First-principles data

a bilayer of BiTeBr (Te-Bi-Br from the bottom) on BiTeBr (Br-Bi-Te from the bottom) in AcB AcB stacking, sites lettered from the bottom, anions in capitals by HSE06-D3(BJ) on r²SCAN+rVV10 geometries (remark: not checked against measurements; sensitive to the layer spacing, which this method didn't relax) => energy relative to AcB CbA stacking -37.06 meV per unit cell